DFT results

* CaGe2O5 (P-1): HSE06 hybrid DFT calculated least direct gap 4.64 eV, calculated band gap with spin-orbit coupling 4.61 eV, density 4.82 g/cm³, energy above competing phases 3 meV/atom; vs observed: CaGe2O5 (phase not stated): density 4.86 g/cm³
* Mo1 N2 Zr1 (P-6m2, hexagonal): r2SCAN meta-GGA density 8.03 g/cm³, cohesive energy 6.26 eV/atom, states at Fermi level 0.176 per eV per atom
* Ge1 La1 Ru1 (P4/nmm, tetragonal): r2SCAN meta-GGA shear modulus 37 GPa, Young's modulus 95 GPa
* Bi4 Cu4 O32 Se1 W7 (P1, triclinic), (100) facet: r2SCAN meta-GGA (remark: perhaps lowered by a distortion) surface energy 0.44 J/m2
* Ga4Sb2S9 (P21/m): r²SCAN+rVV10 bulk modulus 30 GPa
* Al2 Ge2 O7 (C2/c, monoclinic): G0W0 from r²SCAN (with r²SCAN's spin-orbit coupling added) calculated least direct gap by G0W0 with spin-orbit coupling 7.01 eV, calculated excess of the least direct gap over the band gap by G0W0 with spin-orbit coupling 0.00 eV
* Ge5 Ti6 (Ibam, orthorhombic), (001) facet: DFT-LDA surface energy 1.97 J/m2
* MgCd2Se3 (Cmc21): r²SCAN+rVV10 density 4.88 g/cm³, energy above competing phases 8 meV/atom, cohesive energy 3.06 eV/atom
* Ce1 Li2 P2 (P-3m1, trigonal): DD-r²SCANH with spin-orbit coupling calculated band gap 1.32 eV
* HoGa3 (P63/mmc): r²SCAN+rVV10 elongation of the equilibrium shape 1, flatness of the equilibrium shape 1.05, mean surface energy of the equilibrium shape 1.29 J/m², formation energy of a 5 nm particle -0.405 eV per atom, sphericity of the equilibrium shape 0.97
* Mg1 O4 Te1 (P2_1/c, monoclinic): r2SCAN meta-GGA density 5.36 g/cm³, energy above competing phases -53 meV/atom, cohesive energy 4.33 eV/atom
* Ge2 Mn1 Se4 (C2/m, monoclinic): r²SCAN+rVV10 largest atomic moment 4.32 μB, magnetisation 0.00 T, lead of parallel spins over the best other order -38 meV per magnetic atom
* Mg9Si5 (P63/m): r²SCAN+rVV10 elongation of the equilibrium shape 1, flatness of the equilibrium shape 1.07, share of the equilibrium shape on its main form of face 38 %, mean surface energy of the equilibrium shape 1.023 J/m², formation energy of a 5 nm particle 0.023 eV per atom, sphericity of the equilibrium shape 0.96
* chalcopyrite LiInTe2: HSE06 hybrid DFT calculated least direct gap 2.30 eV; vs observed: band gap 1.5 eV (tetragonal, direct)
* Ba3 O8 Sb2 (R-3m, rhombohedral): r2SCAN meta-GGA density 5.70 g/cm³, cohesive energy 4.94 eV/atom
* Al1 Ca1 Na1 O7 Si2 (Cmm2, orthorhombic): r2SCAN meta-GGA net magnetic moment 0.00 μB/atom